r²SCAN run on slab of Si(100)-(2×1) with each dimer atom capped by one H and HF subsequently added at an areal density of 2.5 nm⁻², recoil ejection of F from the surface, primary knock-on atom F in the topmost position, 1 F–Si bond to the slab, directed along the normal toward vacuum, 1.18 nm² cell, 0 K (remark: this method missed its lab check on differences between elements' cohesive energies) finished: single-point removal energy of neutral F with no geometry optimization = 6.64 eV